Simulation summary

Task: estimate the r2SCAN+U result for Rb2WTcO6 (Fm-3m).
Answer: volume per atom 12.6 Å³/atom